sodium copper tin chloride Na2CuSnCl6 in R3 | PET-MAD-S 1.6 (machine-learned potential) | bulk modulus K: 34 GPa